crystal	theory	remark	result
Ta substituting for one Rh atom 4.5 Å beneath the stepped Rh(211) surface	BEEF-vdW on rescaled rev-vdW-DF2 geometries	the same calculation in rev-vdW-DF2 missed its lab check on pure metals	substitution energy of Ta for Rh relative to bulk Ta and bulk Rh -1.88 eV
Pt substituting for one Ir atom at a depth of 0.3 Å in Al/Ir-terminated IrAl(110)	r2SCAN+rVV10 on rescaled rev-vdW-DF2 geometries	the same calculation in rev-vdW-DF2 missed its lab check on pure metals	substitution energy of Pt for Ir relative to bulk Pt and bulk Ir -0.64 eV; segregation energy ΔE_seg referenced to a like site 4.4 Å beneath the surface (negative values favour this site) -0.94 eV